Computed values

| formula | functional | remark | result |
|---|---|---|---|
| the gas-phase reaction Ge(NEt2)2 → Ge(NHEt)(NEt2) + C2H4 | CCSD(T)//PBE0-D3(BJ) | not checked against measurements | ΔH‡ (298 K), one step 264.4 kJ/mol |
| homogeneous gas-phase silylation step TaF5 + SiH2Cl2 → Ta(SiHCl2)F4 + HF | CCSD(T)//ωB97X-D3(BJ) | not checked against measurements; the saddle lies below the separated products; its basis overbinds saddles with such heavy atoms, so the barrier is probably too low | activation enthalpy ΔH‡ at 298 K for the singlet pathway from isolated reactants 177.7 kJ/mol |
| vapor-phase conversion of Al(CH3)3 to Al((CH3)3CNH)(CH3)2 by protonolysis with (CH3)3CNH2 (byproduct CH4) | r2SCAN-D4//ωB97X-D3(BJ) | the same calculation in ωB97M-V missed its lab check on activation energies | activation enthalpy ΔH‡ at 298 K for the singlet pathway from isolated reactants -5.7 kJ/mol |
| gas-phase reaction VBr4 + H2O → VBr3(OH) + HBr | CCSD(T)//PBE0-D3(BJ) | not checked against measurements; the barrier from the reactants' complex may be much higher | one-step barrier height in enthalpy at 298 K with respect to the free reactants 47.5 kJ/mol |